Calculated properties

monoclinic Rb2TeCl4F2 [C2/m]; r²SCAN+rVV10 shifted to the HSE06 gap; n(589 nm) at 50° from the a axis 1.71; principal refractive index at 589 nm (axis inclined 39° to c) 2.07; n (E ∥ b, λ = 589 nm) 2.13
monoclinic K2CeCdS4 [P2/m]; r²SCAN+rVV10 shifted to the HSE06 gap; refractive index at 589 nm nearly normal to the ab plane 2.31; n (E ∥ b, λ = 589 nm) 2.67; n(589 nm) at 9° from the a axis 2.73